First-principles data

excess Na atom dissolved in methylated organosilicate (SiCOH), one –CH3 per Si, Fermi level at mid-gap
functional: r2SCAN
remark: not checked against measurements; the glass is a bond-switching model
most stable charge state: 1 e

germanium in Fd-3m, Sb dopant on the Ge lattice site at the Shockley partial with 90° between its line and Burgers vector, Burgers vector 1/6⟨112⟩, line along ⟨110⟩, glide plane (111), core structure: glide set, with the double-period reconstruction, one defect per 16.1 Å of line
functional: HSE06 on r2SCAN geometries
remark: not checked against measurements; an electronic state is unsure
lowest-formation-energy charge state in the dislocation core, E_F at midgap: 1 e
equilibrium charge state q in the bulk for E_F = E_VBM + E_g/2: 1 e